- In$_5$P$_3$AsSb [No. 8], (001)-plane biaxial strain: +0.75%: PET-MAD-S 1.6 (machine-learned potential) (remark: without LO-TO splitting) highest zone-center phonon frequency 318 cm⁻¹